DFT results

hexagonal NbN (10-10)/monoclinic SrAl4O7 (100) contact; r2SCAN+rVV10 with HSE06 band edges (remark: this method failed a lab check: a barrier's change between two metals on one substrate); electron injection barrier 2.22 eV; hole injection barrier 3.37 eV
interphase boundary between Cu and W; r2SCAN; specific interface energy σ_int 1.34 J/m²; ideal work of adhesion 3.78 J/m²
cubic CoSi2 (111)/rhombohedral BaTiF6 (11-20) stack; r2SCAN+rVV10; smallest cross-interface atomic separation 1.84 Å; potential step due to the interface dipole 0.467 eV
Fm-3m Co(111) on Fm-3m PbF2(111); r2SCAN+rVV10 (remark: this method failed a lab check: work of separation); interface separation energy 0.844 J/m²
PrNi4Ga [No. 65]; r2SCAN; shear elastic modulus 64 GPa; modulus of elasticity in tension 167 GPa
cubic GaSb (110)/orthorhombic Rb2PtS2 (011) heterojunction, coincidence cell 2; r2SCAN+rVV10 with HSE06 band edges; hole barrier from GaSb into Rb2PtS2 -0.0138 eV; electron barrier from Rb2PtS2 into GaSb -1.81 eV
Fm-3m LiBr(100) on Pm-3m SrTiO3(100); r2SCAN+rVV10; interface separation energy 0.916 J/m²; smallest cross-interface atomic separation 2.01 Å; potential step due to the interface dipole 3.23 eV
In0.5Al0.125Ga0.375As/InAs0.1875P0.8125 on InP(001); HSE06+SOC; electron barrier from In0.5Al0.125Ga0.375As into InAs0.1875P0.8125 0.0929 eV; hole barrier from In0.5Al0.125Ga0.375As into InAs0.1875P0.8125 0.249 eV; calculated bandgap of In0.5Al0.125Ga0.375As 0.825 eV; calculated bandgap of InAs0.1875P0.8125 1.17 eV